First-principles data

With PBEsol, we obtain for Ba2Lu2O5 in P4/mmm (-1.5% biaxial strain in the (001) plane) a lowest zone-center optical phonon frequency (negative if imaginary) of -34.14 1/cm, a mean high-frequency relative permittivity of 4.458, a polarization-averaged long-wavelength refractive index of 2.111 and a birefringence (n_e − n_o) of 0.026.
With PBEsol, we obtain for MoTa3 in Immm (same cell size and shape as Zr3Mo) a lowest zone-center optical phonon frequency (negative if imaginary) of 95.16 1/cm.
In the lab, unstrained BN (cubic, F-43m) shows a thermal conductivity of 6 W/(cm K) (300 K) and a thermal conductivity of 748 W/(m K) (300 K). In the lab, unstrained BN (zinc blende, F-43m) shows a thermal conductivity of 7.4 W/(cm K) (300 K, highest experimentally achieved). With r2SCAN, we obtain for boron nitride in F-43m ([111] axis strained uniaxially by -1.5%) a lowest zone-center optical phonon frequency (negative if imaginary) of 1042 1/cm, a κ_l,avg (300 K) of 875.2 W/(m·K), a phonon thermal conductivity κ_ph in the plane normal to c at 300 K of 854.9 W/(m·K), a c-axis lattice thermal conductivity at 300 K of 915.9 W/(m·K) and an average κ_L at 300 K (isotopically pure) of 1936 W/(m·K).
With HSE06, we obtain for TaIr2Cu in I4/mmm a lowest zone-center optical phonon frequency (negative if imaginary) of 135.3 1/cm.
Calculations on Ag2GeTe2S in Cmc2_1 (at p = 1 GPa) with PET-OMat-S+D3(BJ) (machine-learned potential) yield a lowest zone-center optical phonon frequency (negative if imaginary) of 12.40 1/cm.
Calculations on PbSiS2Se2 in C2 with PBEsol yield a lowest zone-center optical phonon frequency (negative if imaginary) of 37.68 1/cm, a κ_l,avg (300 K) of 0.802 W/(m·K) and an average κ_L at 300 K (isotopically pure) of 0.809 W/(m·K).
With r2SCAN, we obtain for HfCaGeO5 in C2/c (under biaxial strain of +3% in the (001) plane) a lowest zone-center optical phonon frequency (negative if imaginary) of 51.43 1/cm, a mean high-frequency relative permittivity of 3.509 and a polarization-averaged long-wavelength refractive index of 1.873.
Calculations on GaAl3Au4Mg4 in P-43m with r2SCAN yield a lowest zone-center optical phonon frequency (negative if imaginary) of 73.61 1/cm.
With r2SCAN, we obtain for In2PbBr2I2 in C2/m a lowest zone-center optical phonon frequency (negative if imaginary) of 24.18 1/cm, a mean high-frequency relative permittivity of 5.867 and a polarization-averaged long-wavelength refractive index of 2.422.
Calculations on Al2ZnMo in I-4m2 with WC yield a lowest zone-center optical phonon frequency (negative if imaginary) of 149.8 1/cm.
Calculations on Cu2MgGeSe4 in I-42m ([001] axis strained uniaxially by -1.5%) with r2SCAN yield a lowest zone-center optical phonon frequency (negative if imaginary) of 59.41 1/cm.
Calculations on SnAg2BeTe4 in I-42m (shear strain of +1.5% between the [100] and [001] directions) with r2SCAN yield a lowest zone-center optical phonon frequency (negative if imaginary) of 37.94 1/cm.
With PBEsol, we obtain for Ga2Mn3VC2 in P3m1 a lowest zone-center optical phonon frequency (negative if imaginary) of 95.62 1/cm.
With PET-MAD-S 1.6 (machine-learned potential), we obtain for Zn2SnTl2Te4 in C2/m (same cell size and shape as Cs2SnZn2Te4) a lowest zone-center optical phonon frequency (negative if imaginary) of 14.81 1/cm.
Calculations on ordered AlAs0.5Sb0.5 in P-4m2 (under biaxial strain of -2.4% in the (001) plane) with PBEsol yield a lowest zone-center optical phonon frequency (negative if imaginary) of 69.36 1/cm, a κ_l,avg (300 K) of 35.15 W/(m·K), a phonon thermal conductivity κ_ph in the plane normal to c at 300 K of 35.49 W/(m·K), a c-axis lattice thermal conductivity at 300 K of 34.46 W/(m·K) and an average κ_L at 300 K (isotopically pure) of 35.70 W/(m·K).
Calculations on Ga2In2Sb3As in P3m1 with PET-MAD-S 1.6 (machine-learned potential) yield a lowest zone-center optical phonon frequency (negative if imaginary) of 32.17 1/cm.